At the LDA level, Cd4SeS3 (P-43m) (remark: doubtful: it includes the strain energy of another functional's geometry) shows an enthalpy of mixing ΔH_mix from the F-43m end members CdS and CdSe of 4.731 meV atom⁻¹.